Computed values

Crystal  Symmetry  Case  Theory  Remark  Result
BiPTe2IBr  Pm  -  PET-OMat-S+D3(BJ) (machine-learned potential)  -  highest zone-centre vibration of the computed cell 280.1 cm⁻¹; energy of mixing from BiPTe2I2 and BiPTe2Br2 in the Pm structure 2.182 meV/atom
Sr4Sn4AsP3  Cm, No. 8  -  r2SCAN meta-GGA  -  highest zone-centre vibration of the computed cell 373.3 cm⁻¹; energy of mixing from SrSnAs and SrSnP in the Cmcm structure -1.878 meV/atom
cesium potassium lithium chloride (CsKLi2Cl4)  Cmmm, No. 65  -  r2SCAN meta-GGA  -  highest zone-centre vibration of the computed cell 219.2 cm⁻¹
LaAu4In  F-43m  -  DFT (PBEsol)  -  highest zone-centre vibration of the computed cell 197.2 cm⁻¹
intermetallic V5Ni  P2/m, No. 10  -  MACE-MPA-0 (machine-learned potential)  -  highest zone-centre vibration of the computed cell 239.8 cm⁻¹
chalcopyrite BeGeAs2  -  -  r2SCAN meta-GGA  -  highest zone-centre vibration of the computed cell 542.5 cm⁻¹
Al3GaSnAs2Se  Cm, No. 8  -  HSE06 hybrid DFT  -  highest zone-centre vibration of the computed cell 363.2 cm⁻¹; energy of mixing from Ga4SnAs2Se and Al4SnAs2Se in the I-42m structure -0.906 meV/atom
Na3In3Se4S2  C2/m, No. 12  -  r2SCAN meta-GGA  -  highest zone-centre vibration of the computed cell 252.6 cm⁻¹; energy of mixing from NaInSe2 and NaInS2 in the P-3m1 structure 5.811 meV/atom
strontium copper silver telluride (Sr2Cu3AgTe4)  C222, No. 21  -  optPBE-vdW  -  highest zone-centre vibration of the computed cell 140.3 cm⁻¹
lanthanum scandium oxide (LaScO4)  Cm, No. 8  -  r2SCAN meta-GGA  -  highest zone-centre vibration of the computed cell 829.1 cm⁻¹
intermetallic TiNbZr4Zn6  I4/mmm, No. 139  -  SevenNet-l3i5 (machine-learned potential)  doubtful: it relaxed to a cell whose proportions differ from the given one's by over 8%  highest zone-centre vibration of the computed cell 217.1 cm⁻¹; energy of mixing from TiZr2Zn3 and NbZr2Zn3 in the P4/mmm structure 3.334 meV/atom
indium iron fluoride (InFeF6)  P-1, No. 2  -0.5% uniaxial strain along [11-20]  HSE06 hybrid DFT  -  highest zone-centre vibration of the computed cell 636.5 cm⁻¹; largest spin moment on one atom 4.290 μB